Simulation summary

CuSnO$_2$ (P4mm) by LDA => density of states within about 0.2 eV of the Fermi level 0.483 states/eV per atom, mean Fermi velocity 3.014 10⁵ m/s
BaAl$_4$ (I4/mmm), +4.5% biaxial strain in the (001) plane, other dimensions held by PBEsol => calculated band gap 0.00 eV
RuNiSi$_2$ (P2$_1$), +2% uniaxial strain along [010] by PBEsol => calculated band gap 0.00 eV
Fe$_7$Co (Cmmm) by PBE => calculated band gap 0.00 eV
MgNi3Mn4O12 (Im-3) by r²SCAN => net moment 0.30 μB per atom
CuGaO2 (Cmc21), +0.8% uniaxial strain along [001] by rev-vdW-DF2 => energy relative to the unstrained cell 0.148 meV/atom, uniaxial stress, positive in tension 0.552 GPa
ZnCdSb$_2$O$_7$ (Imma) by MACE-MPA-0 (machine-learned potential) => energy of formation -1.49 eV per atom
PtAgCuAl (Pmmm), +0.5% uniaxial strain along [010] by LDA => calculated band gap 0.00 eV